We ran r²SCAN+rVV10 on the (010) surface of Zn5(CN2)4(OH)F [Imm2] and found that its surface energy per unit area is 0.63 J/m^2.

When Pd₂Au₃ [Cmcm] (spin-orbit: if heavy) is calculated with Ziman's formula (on r²SCAN's electron-phonon coupling, with PBEsol's spin-orbit correction), the r2SCAN phonon-limited temperature coefficient of resistivity α at 300 K with any correction for spin-orbit coupling is 0.349 % per K.